formula, symmetry, case, functional, theoretical band gap [eV], expt.
Ti3V3MoCo, Fmm2, -, HSE06 hybrid DFT, 0.00, -
C₃H₆CrN₂O₆, P2₁/m, -, r²SCAN+rVV10, 1.55, -
wurtzite CdSe, -, sheared by +6.75% between the [112̄0] and [0001] axes, GGA-PBEsol, 0.44, unstrained CdSe (P63mc): band gap = 1.75 eV (298 K)
KRb5Ag2Br4, C2/m, "-2.25% uniaxial strain along [100], other dimensions held", HSE06 hybrid DFT, 2.30, -
Ca₄SnTe₅ (calcium tin telluride), I4/mmm, pressure: 4.5 GPa, HSE06 hybrid DFT, 0.78, -
Pt₂Pb₃ intermetallic, P3̄m1, lattice fixed to that of Pt₂In₃, vdW-DF2, 0.00, -
Ti2TaNbCo12, P4/mmm, "+1.6% uniaxial strain along [100], other dimensions held", GGA-PBEsol, 0.00, -
Mg₅Hf₃ intermetallic, I4/mmm, -, GGA-PBEsol, 0.00, -